YBiCr2O8 (F222) was studied in r2SCAN+U, where its energy of formation equals -2.21 eV/atom.

CdZnS2 (R3m) was studied in r2SCAN with spin–orbit coupling, where its valence spin splitting equals 0.00 meV and its conduction spin splitting equals 0.00 meV.

YbMnSi2O7 (C2) was studied in r2SCAN+U, where its electrons per atom (filled shells, Si 3p) equals 0.9, its band centre from the Fermi level (filled shells, Si 3p) equals -5.34 eV, its electrons per atom (filled shells, O 2p) equals 5.1 and its band centre from the Fermi level (filled shells, O 2p) equals -3.70 eV.

MgAg4Al2 (R-3m) was studied in r2SCAN meta-GGA, where its plasma frequency equals 6.67 eV, its rms Fermi velocity equals 10.9 ×10⁵ m/s, its resistivity times mean free path equals 12.8 ×10⁻¹⁶ Ω m², its lowest plasma frequency equals 5.93 eV, its highest plasma frequency equals 7.01 eV and its resistivity times mean free path along best axis equals 12.0 ×10⁻¹⁶ Ω m².

The 119Sn Mössbauer spectrum of SrMg4Sn3 (P4/mmm) was studied in r2SCAN meta-GGA, where its mean isomer shift against CaSnO3 or SnO2 equals 1.79 mm/s.

Sr3CuFe2O9 (P-3m1) was studied in r2SCAN+U, where its net moment equals 0.00 μB/atom.

TiFe6Ga (Cmmm) was studied in r2SCAN meta-GGA, where its absorption of a small sphere in water (400 to 700 nm) equals 13 μm²/μm³ and its absorption of a small sphere in water (700 to 1350 nm) equals 5.3 μm²/μm³.

Within r2SCAN meta-GGA, La5RuSn3 (P63/mcm) is found to have an interband ε2 (0.5 eV) of 62, an interband ε2 (0.75 eV) of 37, an interband ε2 (1 eV) of 24, an interband ε2 (1.25 eV) of 23, an interband ε2 (1.5 eV) of 21 and an interband ε2 (2 eV) of 18.

Within r2SCAN meta-GGA, Y6C2Te3Se (C2/m) is found to have a states at the Fermi level per eV per atom of its element (Y 4d) of 0.70, a states at the Fermi level per eV per atom of its element (C 2p) of 0.071, a states at the Fermi level per eV per atom of its element (Te 5s) of 0.006, a states at the Fermi level per eV per atom of its element (Te 5p) of 0.071 and a states at the Fermi level per eV per atom of its element (Se 4p) of 0.048.

Within r2SCAN+rVV10, AgZr2Se4 (Fd-3m) is found to have a nearest neighbours (Ag–Se) of 2.56 Å and a nearest neighbours (Zr–Se) of 2.71 Å.

Within r2SCAN meta-GGA, SrMgZnIn2 (I-4m2) is found to have a states at the Fermi level per eV per atom of its element (Sr 4d) of 0.45, a states at the Fermi level per eV per atom of its element (Zn 3d) of 0.010, a states at the Fermi level per eV per atom of its element (In 5s) of 0.039 and a states at the Fermi level per eV per atom of its element (In 5p) of 0.70.

Within r2SCAN meta-GGA, Zr2Ir3Al (P63/mmc) is found to have a states at the Fermi level per eV per atom of its element (Zr 4d) of 0.86, a states at the Fermi level per eV per atom of its element (Ir 5d) of 0.43 and a states at the Fermi level per eV per atom of its element (Al 3p) of 0.47.

Within r2SCAN meta-GGA, ZrPtIn (P-62c) is found to have a states at Fermi level with spin-orbit coupling of 0.26 per eV per atom.

Within r2SCAN meta-GGA, CuTa2O6 (Pmmm) is found to have a magnetisation of 0.055 T.

Within r2SCAN meta-GGA, RbLiScF5 (C2/c) is found to have a mean electron mass of 5.00 m_e.

RaPb5S6 (C2/m) was studied in r2SCAN+rVV10, where its energy above hull equals 13 meV/atom, its cohesive energy equals 3.90 eV/atom, its density equals 7.24 g/cm³ and its formation energy with spin-orbit coupling equals -0.827 eV/atom.

Y2Rh2Al (C2/c) was studied in r2SCAN meta-GGA, where its mean Bader basin volume (Y) equals 16.0 Å³, its mean Bader basin volume (Rh) equals 27.9 Å³ and its mean Bader basin volume (Al) equals 13.0 Å³.

Sr12Zn6In (Im-3) was studied in r2SCAN meta-GGA, where its nearest neighbours (Zn–Zn) equals 2.53 Å, its nearest neighbours (Sr–Zn) equals 3.24 Å and its nearest neighbours (Sr–In) equals 3.90 Å.

Within r2SCAN meta-GGA, RbTmP4O12 (P21/c) is found to have a nearest neighbours (P–O) of 1.48 Å, a nearest neighbours (Tm–O) of 2.25 Å and a nearest neighbours (Rb–O) of 2.91 Å.

Ca2LaAg2 (P4/mbm) was studied in r2SCAN meta-GGA, where its states at the Fermi level equals 0.65 per eV per atom.

Within r2SCAN with spin–orbit coupling, CrPd9Sn2 (P4/mmm) is found to have a magnetic anisotropy constant of 0.54 MJ/m³ and a magnetic anisotropy energy of 0.63 meV per magnetic atom.

Within r2SCAN meta-GGA, La2Ni15Au2 (R-3m) is found to have a volume of 13.5 Å³/atom.

Nb4AlC3 MAX phase was studied in r2SCAN meta-GGA (remark: metallic, and in good metals electrons carry most of the heat), where its electronic thermal conductivity by Wiedemann Franz at 300 K equals 17 W/(m K), its bulk over shear modulus equals 1.47, its longitudinal sound speed equals 7.88 km/s, its transverse sound speed equals 4.70 km/s, its mean sound speed equals 5.20 km/s, its Debye temperature equals 659 K and its minimum lattice thermal conductivity equals 1.7 W/(m K). In experiments on it, the longitudinal speed of sound is 7700 m/s (approximate, highly textured sample) and the transverse speed of sound is 4270 m/s, or 4.27 km/s (413 MAX phase).

Within r2SCAN+U, Sr2MnUO6 (P21/c) is found to have a nearest neighbours (U–O) of 2.09 Å, a nearest neighbours (Mn–O) of 2.17 Å and a nearest neighbours (Sr–O) of 2.51 Å.

Sr2Ti6O11N2 (Cm) was studied in r2SCAN meta-GGA, where its mean electron mass equals 3.90 m_e.

Within r2SCAN meta-GGA, CaAg6O8 (Fm-3m) (remark: metallic, and in good metals electrons carry most of the heat) is found to have a bulk over shear modulus of 4.72, a longitudinal sound speed of 5.03 km/s, a transverse sound speed of 2.05 km/s, a mean sound speed of 2.32 km/s, a Debye temperature of 272 K and a minimum lattice thermal conductivity of 0.79 W/(m K).

Within r2SCAN meta-GGA, La2RuIrIn4 (Amm2) is found to have a reflectance (450 nm) of 49 %, a reflectance (550 nm) of 49 %, a reflectance (633 nm) of 49 % and a reflectance (650 nm) of 49 %.

Hf3Ni7As4 (C2/m) was studied in r2SCAN meta-GGA, where its energy of formation equals -0.67 eV/atom.

Within HSE06 hybrid DFT, Cr3Ta8O24 (Pmm2) is found to have a theoretical band gap of 0.00 eV.

Within r2SCAN meta-GGA, ZrRh5P (P4/mmm) is found to have a resistivity times mean free path along worst axis of 12.4 ×10⁻¹⁶ Ω m².

Sc2Hf2Rh3 (R-3m) was studied in r2SCAN meta-GGA, where its wavelength (dip in reflectance) equals 440 nm and its reflectance (dip in reflectance) equals 35 %.

Within r2SCAN meta-GGA, CaNi4Ga2 (P42/mnm) is found to have a mean Bader charge (Ca) of 1.35 e, a mean Bader charge (Ni) of -0.32 e and a mean Bader charge (Ga) of -0.03 e.